First-principles data

Q: What does WC give for anatase-type zirconia (remark: doubtful: it includes the strain energy of another functional's geometry)?
A: The energy difference ΔE with respect to the fluorite structure is 8.41 meV per atom.